| Formula | Space group | System | Functional | Remark | Result |
|---|---|---|---|---|---|
| Ni3AsS | - | slab cut parallel to the (010) plane, ~13 Å thick, indexed on the ordered crystal's axes, outermost S replaced by O | GAM | - | DOS within ~0.2 eV of EF 0.868 states/eV per atom |
| InAl4P2As3 | Cm | (010) surface, 6.0 Å film | r2SCAN+D3(BJ) | - | computed Eg 0.8 eV |
| alpha-Na2UO4 | - | N_{O} defect (5-fold site), dopant: N, 6.25% | hybrid DFT (HSE06) | doubtful | computed largest energy gap near the Fermi level 1.916 eV |
| WTe2 | P-6m2 | sheet, 3 layers | hybrid DFT (HSE06) | - | average electron effective mass 0.27 m0 |
| CaLa4Zn5 | #123 | - | DFT-PBEsol | - | DOS within ~0.2 eV of EF 0.877 states/eV per atom |
| ordered CdS0.6Te0.4(100) surface | #44 | 4.3 Å thick film | HISS | - | computed Eg^dir 3.311 eV |
| Ta3W(0001) surface | #166 | 5.6 Å thick film | DFT-PBEsol | - | specific surface energy 3.2 J/m² |
| Li2HgSiSe4 | #31 | - | DFT-PBEsol | - | formation energy per atom -0.7 eV atom⁻¹ |
| Ba2Se3 | #2 | - | hybrid DFT (HSE06) | - | a 5.187 Å; cell length b 5.169 Å; unit-cell edge length c 6.696 Å; ρ 4.978 g/cm^3; ⟨dNN⟩ 2.919 Å; shortest nearest-neighbor distance 2.705 Å |
| Sc6Ru3Ir2 | Immm | - | BEEF-vdW | - | DOS within ~0.4 eV of EF 0.593 states/eV per atom; E_mix (ref. Sc6Ir5 and Sc6Ru5, both Immm) 3.429 meV per atom |
| FeNi5(101) surface | #123 | 11.9 Å thick film | EAM (force field) | - | specific surface energy 2.0 J/m² |
| ordered PdGa0.25Al0.75 | #146 | neutral Pd_{Ga} defect, pure-element reservoirs, 32-atom supercell | PET-MAD-S 1.6 (machine-learned potential) | - | defect formation energy 0.9 eV |